DFT results

crystal & case & method & result \\
\hline
intermediate in the aqueous oxidation of the Si-As bond of SiH2(OH)-AsH2 (a cluster model of arsenic-doped silicon) by H2O2 & 3 further explicit waters, etchant at 1 mol/L, multistep oxidation; at this point: adduct & B3LYP-D4/C-PCM & length of the Si–As bond to the leaving group 2.501 Å \\
first transition state in the aqueous cleavage of the Si-As bond of SiH2(OH)-AsH2 (a cluster model of arsenic-doped silicon) by water & 3 further explicit waters, in pure water, direct path with no adduct; at this point: Si-O forms, Si-As breaks and H transfer & B3LYP-D4/C-PCM & length of the Si–As bond to the leaving group 3.259 Å; imaginary frequency magnitude 76 cm⁻¹; internuclear distance of the nascent Si–O bond 1.700 Å; angle between the incoming and leaving groups at the reaction center 178 ° \\
first intermediate in the aqueous cleavage of the Si-As bond of Si(OH)3-AsH2 (a cluster model of arsenic-doped silicon) by F⁻ & 3 further explicit waters, etchant at 1 mol/L, associative path; at this point: adduct & B3LYP-D4/C-PCM & length of the Si–As bond to the leaving group 2.406 Å; Si-F bond length (entering group) 1.773 Å; bond angle between the newly attached and departing groups 87 ° \\
the third transition state in the aqueous cleavage of the Si-As bond of SiH2(OH)-AsH2 (a cluster model of arsenic-doped silicon) by OH⁻ & 3 further explicit waters, etchant at 1 mol/L, associative path; at this point: H transfer & B3LYP-D4/C-PCM & length of the Si–As bond to the leaving group 4.045 Å; imaginary frequency magnitude 1238 cm⁻¹ \\
first transition state in the aqueous oxidation of the Si-As bond of SiH2(OH)-AsH2 (a cluster model of arsenic-doped silicon) by peracetic acid & 3 further explicit waters, etchant at 1 mol/L, multistep oxidation; at this point: As-O forms and O-O breaks & B3LYP-D4/C-PCM & length of the Si–As bond to the leaving group 2.381 Å; imaginary frequency magnitude 508 cm⁻¹ \\
second transition state in the aqueous cleavage of the Si-As bond of Si(OH)3-AsH2 (a cluster model of arsenic-doped silicon) by HF & 3 further explicit waters, etchant at 1 mol/L, associative path; at this point: Si-As breaks & B3LYP-D4/C-PCM & length of the Si–As bond to the leaving group 3.084 Å; imaginary frequency magnitude 118 cm⁻¹ \\
first transition state in the aqueous cleavage of the Si-As bond of Si(OH)3-AsH2 (a cluster model of arsenic-doped silicon) by HF & 3 further explicit waters, etchant at 1 mol/L, associative path; at this point: Si-F forms & B3LYP-D4/C-PCM & length of the Si–As bond to the leaving group 2.373 Å; imaginary frequency magnitude 168 cm⁻¹; internuclear distance of the nascent Si–F bond 2.235 Å; angle between the incoming and leaving groups at the reaction center 79 ° \\